First-principles data

According to r2SCAN with HSE06 band edges, the Ga_Ca defect in fluorite CaF2 (atoms exchanged with reservoirs of the pure elements) (remark: not checked against measurements) has a defect formation energy at mid-gap of 5.56 eV and a stable charge state q at midgap EF of 1 e. According to r2SCAN with HSE06 band edges, La on Nb's site in ferroelectric LiNbO3 [R3c] (remark: a further charge may be stable) has a highest stable charge q of 4 e and a q_min (lowest stable charge state) of -2 e. At the rev-vdW-DF2 level, adsorbed CH3 on W(110) shows a shortest interfacial C–W bond, adsorbate C to surface W of 2.28 Å and a maximum C-H bond length within the adsorbate of 1.13 Å. At the r2SCAN-D4//ωB97X-D3(BJ) level, gaseous SnMe3(OH) (name: hydroxotrimethyltin) (remark: not checked against measurements) shows a first vertical ionization energy of 9.10 eV and an adiabatic ionization potential of 8.54 eV. According to rev-vdW-DF2, the reaction Ta(CH3)F4* + H* → TaF4* + CH4* on Al-terminated Al3Ta(110) (remark: this method missed its lab check; a lower minimum lies just before the saddle) has an Ea relative to separately adsorbed reactants of 0.47 eV. At the HISS level, Cd on Al's site in wurtzite AlN [P63mc] (net spin 1 μB at charge 0 and 0 μB at charge -1) shows a ΔQ in the one-dimensional configuration coordinate diagram (0/-1) of 1.64 amu^½ Å and a ΔR_max between charge states 0 and -1 of 0.13 Å. According to ωB97M-V//ωB97X-D3(BJ), gaseous HfCl3(StBu) (name: (tert-butanethiolato)trichlorohafnium) has a proportion of Hf 5d character in the extra electron's orbital in the optimised anion structure of 66 %, a proportion of Cl 3p character in the extra electron's orbital in the optimised anion structure of 9 %, a proportion of Hf 6s character in the extra electron's orbital in the optimised anion structure of 7 %, a proportion of the additional electron's orbital in the relaxed negative ion not described by the free atoms' occupied shells of 12 % and an rms radius of the added electron's orbital at the anion equilibrium geometry of 1.8 Å. According to r2SCAN+rVV10//rev-vdW-DF2, H loss from cyclo[C(CH2)CCHCHCH]* to the surface, giving cyclo[C(CH)CCHCHCH]* + H*, on Pt(111) (remark: not checked against measurements) has a ΔrE for separately adsorbed species of 0.28 eV. According to r2SCAN with HSE06 band edges + a hydrogenic model with r2SCAN's band mass, the Na_i defect in cubic BAs [F-43m, cubic] (best-case growth conditions for incorporation, μ_Na = -1.34 eV with the elemental standard state as zero) (remark: a lower state may be missing; not checked against measurements) has an energy of formation for net charge 0 with the electron chemical potential at the VBM of 6.20 eV. At the RPBE//rev-vdW-DF2 level, MoOI3_ads → MoOI2_ads + I_ads on silicon-terminated Mo3Si(110) (remark: this method puts whole depositions too far uphill) shows a ΔrE for separately adsorbed species of -0.47 eV. According to HSE06-D3//r2SCAN+rVV10, InBr3 on the (101) face of low-cristobalite SiO2 bearing 4.9 single silanol groups per nm² (molecular adsorption, coverage 0.61 nm⁻²) (remark: the same calculation in r2SCAN+rVV10 missed its lab check; counts from the monomer, though the vapour can be largely dimers) has an adsorption energy, defined as E(adsorbate/surface) − E(surface) − E(free adsorbate) of -1.33 eV. At the r²SCAN level, cleavage through a sheet of interstitial B in the (0001) plane of Ru [P63/mmc] (3.95 B per nm² or 1 per 4 primitive cells of the plane, neutral cell, cut between atomic planes 2.13 Å apart) shows a traction at a rigid opening displacement of 2.2 Å of 6.47 GPa. At the r²SCAN level, Pt on Si's site next to interstitial O in diamond cubic Si [Fd-3m] (charge -1, Cs symmetry, local vibrational mode: the highest of 2, an asymmetric Si-O-Si stretch) shows an isotopic shift in harmonic frequency when the defect's ¹⁶O is replaced by ¹⁸O of -51.3 cm-1. At the DLPNO-CCSD(T)/CBS//B3LYP-D4 plus ωB97M-V/SMD solvation with no outer waters and a literature proton hydration energy level, the aqueous equilibrium [TiO(C2H2O4)(H2O)4]²⁺ ⇌ [Ti(C2O4)(OH)(H2O)3]⁺ + H2O + H⁺ (ligand, in any protonation state: oxalate) (remark: the same calculation in ωB97M-V/SMD missed its lab check; the method's mean absolute error on like measurements is 4.4 log units) shows a pKa (25 °C) of -6.3. According to transition-state theory on PBE0-D3(BJ) on r2SCAN+rVV10 geometries, one N2 molecule in carbon-bridged OSG (SiCOH) with bridging CH2:O = 1:3 (model Si32C16O48H32) (remark: not checked against measurements; the glass is a bond-switching model; uncertain by an order of magnitude or more; a real film may be far more permeable; in some cells the top is approximate, as no saddle converged) has a log10 of the permeability coefficient in mol/(m·s·Pa) at infinite dilution and 25 °C, median over 5 simulation cells of -25.1, a log10 of the permeability coefficient in mol/(m·s·Pa) at infinite dilution and 200 °C, median over 5 simulation cells of -21.1 and a log10 of the permeability coefficient in mol/(m·s·Pa) at infinite dilution and 400 °C, median over 5 simulation cells of -19.2. At the r²SCAN level, an O atom (bonded to 1 In and 2 Ga; to 2 In and 2 Ga without the defect; 3.91 Å from the defect) at interstitial H (charge -1; as H on metal; nearest metals In at 1.9 Å, In at 1.9 Å, Ga at 2.5 Å, Ga at 2.6 Å and In at 3.2 Å) in amorphous indium gallium oxide with an atomic In:Ga ratio of 2:1 (remark: such values missed their lab check; a learned potential made the glass; usually not the lowest form at this charge; includes a lasting rearrangement of the glass) shows a ¹⁷O C_Q of 3.76 MHz and a η (EFG) of 0.57. According to HSE, the Sb_Ga defect in wurtzite GaN (spin state with total moment 1 μB for defect charge +1 and 0 μB for defect charge 0) (remark: such energies were too low in their lab check) has an E_opt (vertical), electron photoionization to the conduction band from charge 0 of 1.87 eV and a vertical emission energy for radiative capture of a hole by the defect in charge state 0 of 1.34 eV. At the ωB97M-V//ωB97X-D3(BJ) level, the gas-phase protolysis MoH2Cp2 + HCl → MoHCp2Cl + H2 shows a ratio of the Eckart tunneling-corrected to the uncorrected rate constant for the highest TS at 100 °C of 1.3, a ratio of the Eckart tunneling-corrected to the uncorrected rate constant for the highest TS at 200 °C of 1.2, a ratio of the Eckart tunneling-corrected to the uncorrected rate constant for the highest TS at 300 °C of 1.1 and a ratio of the Eckart tunneling-corrected to the uncorrected rate constant for the highest TS at 400 °C of 1.1. At the harmonic transition-state theory on optB88-vdW//rev-vdW-DF2 level, the bond scission of adsorbed SiI(CH3)3 that gives Si(CH3)3* and I* on copper (111) (remark: the same calculation in rev-vdW-DF2 missed its lab check on barriers) shows a log10 kf(200 °C) in s⁻¹ of 4.5, a log10 kf(300 °C) in s⁻¹ of 5.9, a log10 kf(400 °C) in s⁻¹ of 6.8, a log₁₀(k_−1/s⁻¹), reverse step, per site with θ = 1 for each reacting adsorbate, T = 300 °C of 0.8 and a log₁₀ of the surface reaction probability per collision from the gas phase at 300 °C of -3.8. At the rev-vdW-DF2 level, CH3 adsorbed on the (111) facet of NiSi2 with Si as the terminating layer shows a shortest interfacial C–Si bond, adsorbate C to surface Si of 1.89 Å and an intra-adsorbate C–H bond length of 1.10 Å. According to r²SCAN, an In atom (neighbours O at 2.03, 2.04, 2.07 and 2.31 Å; nearest metal In at 3.18 Å; 2.18 Å from the defect) at an O vacancy (charge +1; the missing O was bonded to 1 In, 1 Ga and 2 Zn; nearest metals Ga at 1.9 Å, In at 2.2 Å, Zn at 2.4 Å, Zn at 2.6 Å and Ga at 3.4 Å) in amorphous InGaZnO4 (cooled at 270 K/ps) (remark: not checked against measurements; a learned potential made the glass; this method's Ga and In couplings were 30 to 70% too small in two measured radicals; the isotropic part lacks core polarization; this form is never the stable one in HSE06) has an A_iso(¹¹⁵In) of 375 MHz, a smallest-magnitude eigenvalue of the In-115 hyperfine matrix of 357 MHz, a principal value of A(¹¹⁵In) with the second-largest magnitude of 358 MHz and a ¹¹⁵In HFCC (largest-magnitude principal component) of 412 MHz. According to binary-encounter-Bethe (BEB) theory on Hartree-Fock orbitals with an ωB97M-V threshold, gaseous MgEt(OH) (name: ethyl(hydroxo)magnesium) (remark: not checked against measurements) has an electron-impact total ionization cross section (TICS) at 70 eV of 10.4 Å², an electron-impact total ionization cross section (TICS) at 100 eV of 10.0 Å², an electron-impact total ionization cross section (TICS) at 200 eV of 7.87 Å², an electron-impact total ionization cross section (TICS) at 500 eV of 4.59 Å² and an electron-impact total ionization cross section (TICS) at 1000 eV of 2.78 Å². According to harmonic transition-state theory on r2SCAN+rVV10//rev-vdW-DF2, the bond scission of adsorbed MoOF3 that gives MoOF2* and F* on molybdenum (110) (remark: the same calculation in rev-vdW-DF2 missed its lab check on barriers) has a log10 kf(200 °C) in s⁻¹ of 8.7, a log10 kf(300 °C) in s⁻¹ of 9.4, a log10 kf(400 °C) in s⁻¹ of 9.9 and a log₁₀(k_−1/s⁻¹), reverse step, per site with θ = 1 for each reacting adsorbate, T = 300 °C of 6.7. According to r2SCAN+rVV10, a free-standing (100) slab of polar orthorhombic (Pca21) ZrO2 with 6 cation layers (polar direction c, surface excess of 1 O per 26 Å² on each side, as peroxo species) (remark: not checked against measurements; it may have no barrier to the lower form; only metastable; the k-mesh can miss a band edge) has a mean electron affinity χ of the two faces, referenced to the bulk conduction band minimum of 3.30 eV. According to harmonic transition-state theory on optB88-vdW//rev-vdW-DF2, Ti(HCl)(NH)Cl3(ads) → Ti(NH)Cl3(ads) + HCl(ads) on mixed-terminated (N/Ti) TiN(100) (remark: the same calculation in rev-vdW-DF2 missed its lab check on barriers; freeing the products takes more than this barrier; only an estimate, as no saddle converged; a reactant or product has no intact minimum) has a log10 kf(200 °C) in s⁻¹ of 10.7, a log10 kf(300 °C) in s⁻¹ of 11.0 and a log10 kf(400 °C) in s⁻¹ of 11.2. At the scalar-relativistic r2SCAN level, the isolated neutral Mo–Hg diatomic system (lowest-energy electronic solution found) shows a splitting between the two lowest-energy electron configurations found (R = 0.9 Å) of 0.06 eV, a splitting between the two lowest-energy electron configurations found (R = 1 Å) of 0.14 eV, a splitting between the two lowest-energy electron configurations found (R = 1.1 Å) of 0.22 eV, a splitting between the two lowest-energy electron configurations found (R = 1.2 Å) of 0.14 eV, a splitting between the two lowest-energy electron configurations found (R = 1.3 Å) of 0.13 eV and a splitting between the two lowest-energy electron configurations found (R = 1.4 Å) of 0.45 eV. According to RPBE//rev-vdW-DF2, the reaction Ir(MeCp)(chd)* + O* → Ir(chd)* + cyclo[C(CH3)(O)CHCHCHCH]* on Ir(211) (chd: 1,3-cyclohexadiene) (remark: this method puts whole depositions too far uphill) has a ΔrE for separately adsorbed species of -0.68 eV. At the a collision-limit estimate on ωB97M(2)//PBE0-D3(BJ) level, the gas-phase reaction AlMe(OH)2 → AlMe(OH) + OH (remark: not checked against measurements) shows a log10 of the upper limit to the high-pressure-limit rate constant (s⁻¹) at 200 °C of -41.7, a log10 of the upper limit to the high-pressure-limit rate constant (s⁻¹) at 300 °C of -31.3 and a log10 of the upper limit to the high-pressure-limit rate constant (s⁻¹) at 400 °C of -24.0. At the transition-state theory on r2SCAN+rVV10 level, the reaction O-H* + Hf(NMe2)4 → O-Hf(NMe2)3* + HNMe2 (Hf(NMe2)4 = tetrakis(dimethylamido)hafnium) at a full inhibitor layer of bis(dimethylamino)dimethylsilane (bound by SiMe2(NMe2)2 + H* → SiC4H12N* + C2H7N; 1.7 per nm²) on amorphous HfO2 with 6.7 OH/nm² (1.19 nm² surface unit cell, gas-phase pressure of 10 Pa) (remark: not checked against measurements; from a constrained structure, not a true saddle; includes a rearrangement of the surface; one patch of a glass that a learned potential made; the top may be a constrained point on the way into the layer; with estimated vibrations) shows an Arrhenius activation energy for reaction from the adsorbed state (250 °C) of 1.11 eV, a log₁₀ of the Arrhenius prefactor for the surface reaction starting from the adsorbed state, in s⁻¹, at 250 °C of 7.5, a log k (base 10, k in s⁻¹) for the surface reaction from the adsorbed state at 250 °C of -3.2, a log10 kr (reverse reaction, kr in s⁻¹) at 250 °C of 0.3 and a log10 of the reactive sticking coefficient at 250 °C of -14.6. At the HSE06 on r2SCAN+rVV10 geometries level, the tetragonal polymorph of Hf0.5Zr0.5O2 (P42/nmc) with germanium replacing 6.25% of the host cations (in-plane lattice fixed to the polar phase's (111) plane at -2% biaxial strain, most stable orientation of this phase, one Hf15Zr15Ge2O64 special quasirandom structure) (remark: the same calculation in r2SCAN+rVV10 missed its lab check; the tetragonal cell is distorted, and is tetragonal only on average) shows a relative energy with respect to the ferroelectric Pca2_1 film of -33.1 meV per formula unit. At the ωB97M-V level, the gas-phase reaction CH2ICHO → CH2CO + HI (remark: spin-contaminated) shows a magnitude of the imaginary frequency at the transition state of 1355 cm-1, a transition-state C–H bond length for the bond being broken of 1.251 Å, a transition-state C–I bond length for the bond being broken of 3.656 Å and an iodine-hydrogen distance in the activated complex (bond being formed) of 1.983 Å. According to r2SCAN+rVV10, rs-AlN with 4.17 cation% Sc (unstressed, disorder represented by a single Al46Sc2N48 quasirandom cell) has an average Bader charge per Al atom of 2.54 e, an average Bader charge per Sc atom of 1.90 e and an average Bader charge per N atom of -2.52 e.